DFT results

[HSE06] near-interfacial H_i defect in an a-ZrO2/a-SiO2 stack, d = 1.3 Å from interface 1 into a-SiO2, bonding: 1 O (q = +1), 1 Si (q = -1) (remark: one site in one model; its depth differs with its charge; this method missed its lab check; includes rebonding): ΔQ (+1/-1) = 12.1 amu^½ Å